DFT results

| formula | symmetry | system | theory | remark | surface energy γ [J/m2] |
|---|---|---|---|---|---|
| (10-1)-oriented Sc3TeS surface | P2_1/m | - | DFT-r2SCAN | - | 0.8 |
| Mg8Ni15RhO24 | Cmm2 | (010) surface | r2SCAN+U | - | 1.0 |
| La8LuSc7SbAsSe12S8Br2 | P1 | (20-1) surface | DFT-r2SCAN | may be polar | 0.7 |
| (010)-oriented Zr5W3Re4Si6 surface | Amm2 | - | DFT-r2SCAN | - | 2.6 |
| (112)-oriented Ca2PbZrO6 surface | P2_1/c | - | DFT-r2SCAN | - | 1.2 |
| LiMnSe2 | P-3m1 | (10-11) surface | DFT-r2SCAN | - | 0.4 |
| (10-10)-oriented NiAs-type magnesium selenide surface | P6_3/mmc | - | r2SCAN+rVV10 | - | 0.8 |
| TlScTeO6 | P321 | (01-11) surface | DFT-r2SCAN | may be polar | 1.2 |
| (21-31)-oriented Zr2CrAl3 surface | R-3m | - | DFT-r2SCAN | - | 1.9 |
| (100)-oriented MgPtTe surface | F-43m | - | r2SCAN+rVV10 | - | 0.9 |
| (601)-oriented CuAl3PN5 surface | C222_1 | - | r2SCAN+rVV10 | may be polar | 2.7 |
| ZnTiO3 | C2/m | (101) surface | DFT-r2SCAN | may be polar | 0.9 |
| (001)-oriented SrCaAlTaO6 surface | I-4 | - | DFT-r2SCAN | - | 1.4 |
| (20-21)-oriented V3GaSi5 surface | P3_121 | - | DFT-r2SCAN | - | 2.1 |
| (100)-oriented SiTeS surface | I2_12_12_1 | - | r2SCAN+rVV10 | - | 0.5 |
| (11-23)-oriented ordered Hf0.5Ti1.5S3 surface | R-3 | - | r2SCAN+rVV10 | - | 0.8 |
| (331)-oriented Mg3Cu2Al surface | Fd-3m | - | DFT-r2SCAN | - | 1.2 |
| (010)-oriented TiTa2C3 surface | Immm | - | DFT-r2SCAN | - | 1.8 |
| (118)-oriented lanthanum vanadate surface | I4_1/a | - | DFT-r2SCAN | perhaps lowered by a distortion | 0.8 |
| BiPt2P7F24 | R3m | (10-10) surface | r2SCAN+rVV10 | - | 0.1 |
| (110)-oriented LaBiSe3 surface | P2_1/m | - | r2SCAN+D4 | perhaps lowered by a distortion | 0.4 |
| Lu2MgHfN4 | I4/mmm | (001) surface | DFT-r2SCAN | - | 1.4 |
| (211)-oriented ScTiFe4 surface | F-43m | - | DFT-r2SCAN | - | 2.4 |
| Pd7Te3 | C2/m | (11-2) surface | DFT-r2SCAN | - | 0.3 |
| (101)-oriented CaPrGe3 surface | Cmcm | - | DFT-r2SCAN | - | 0.6 |
| Ga2AlP3 | Cc | (101) surface | DFT-r2SCAN | - | 1.0 |
| (010)-oriented Y2Mn3Al9 surface | Cmcm | - | DFT-r2SCAN | - | 1.6 |
| (114)-oriented CaMnPt6Al2 surface | I4/mmm | - | DFT-r2SCAN | - | 1.4 |
| HfMo2O6 | P21/c | (10-1) surface | DFT-r2SCAN | - | 1.6 |
| (112)-oriented UCo2B2 surface | I4/mmm | - | DFT-r2SCAN | - | 2.3 |
| (131)-oriented Ta3WNi2 surface | Fmm2 | spin-unpolarized | DFT-r2SCAN | - | 2.9 |
| (110)-oriented aluminum tantalate surface | Pbcn | - | DFT-r2SCAN | - | 1.4 |